Simulation summary

When Ba2GdSbO6 (R-3, no. 148) is calculated with r2SCAN, the magnetic moment is 0.7 Bohr magnetons per atom.
We ran r²SCAN+U+rVV10 on TlCoAsCl6 (P312) and found that its formation energy per atom is -0.9 eV atom⁻¹.
When Ru2ZrIn (Fm-3m, no. 225) is calculated with r2SCAN, the formation energy per atom is -0.5 eV atom⁻¹.
We ran r2SCAN on MgNiRh2N (P4/mmm, no. 123) and found that its NN Ni–N separation is 1.86 Å, its NN Rh–N separation is 2.04 Å and its NN Mg–Rh separation is 2.76 Å.
We ran r²SCAN + SOC on Li3AgBr4 (Pmn2_1, no. 31) and found that its valence-band spin splitting Δ_v is 0.00 meV and its conduction-band spin splitting is 0.00 meV.
When MgMoRh6 (P4/mmm) is calculated with r2SCAN, the cell volume per atom is 14 Å³ per atom.
When ScMg6Zn6 (Immm) is calculated with r2SCAN, the bulk modulus K is 63 GPa.
We ran r2SCAN on ScMgZr (P4/nmm, no. 129) and found that its mean atoms-in-molecules (AIM) basin volume for Sc is 16.2 Å^3, its mean atoms-in-molecules (AIM) basin volume for Mg is 25.1 Å^3 and its mean atoms-in-molecules (AIM) basin volume for Zr is 28.8 Å^3.
When SrCaCuGe2Si (Fmmm, no. 69) is calculated with r2SCAN, the density of states at the Fermi level is 0.15 per eV per atom.
When RbAuH2F8 (C2/m, no. 12) is calculated with r²SCAN+rVV10 shifted to the HSE06 gap, the refractive index in the long-wavelength limit is 1.59, the optical permittivity ε_opt is 2.52, the refractive index at 589 nm is 1.62, the optical birefringence (λ → ∞) is 0.052, the birefringence (λ = 589 nm) is 0.054 and the Abbe number (ν_d) is 29.
When Ba2AgGa7 (P-4m2, no. 115) is calculated with r2SCAN, the C11 is 87.1 GPa, the C12 is 32.8 GPa, the C13 is 39.8 GPa, the C33 is 85.3 GPa, the C44 is 38.1 GPa and the C66 is 32.3 GPa.
When TlMnP3O9 (Pnma) is calculated with r²SCAN+U, the density of states effective mass for electrons is 2.0 mₑ, the effective density of states at the conduction band edge at 300 K is 7.1e+19 cm⁻³, the separation between the lowest conduction band and the next one of the same spin is 0.02 eV, the hole DOS effective mass is 26 mₑ, the effective density of states in the valence band at 300 K is 3.3e+21 cm⁻³ and the E(VB) − E(VB−1) in the spin channel of the valence-band maximum is 0.00 eV.
We ran r²SCAN+rVV10 on Rb2PbCdBr6 (Fm-3m, no. 225) and found that its formation energy per atom is -1.4 eV atom⁻¹.
When K2Ga2O(BO3)2 (P321, no. 150) is calculated with r2SCAN, the density of states effective mass for electrons is 0.52 mₑ, the effective density of states at the conduction band edge at 300 K is 9.4e+18 cm⁻³, the energy offset of the second conduction band from the first is 2.00 eV, the hole effective mass is 5.7 mₑ, the hole DOS effective mass is 7.9 mₑ and the effective density of states in the valence band at 300 K is 5.6e+20 cm⁻³.
When Sr3V2O3S4 (P6_3, no. 173) is calculated with r2SCAN, the modulus of the oxygen nuclear quadrupole coupling e²Qq/h is 1.22 MHz and the frequency of the uppermost O NQR line is 0.342 MHz.
We ran r2SCAN on BaPtAuAs2 (P4/nmm, no. 129) and found that its product of resistivity and electron mean free path along the least favourable axis is 48.0 ×10⁻¹⁶ Ω m².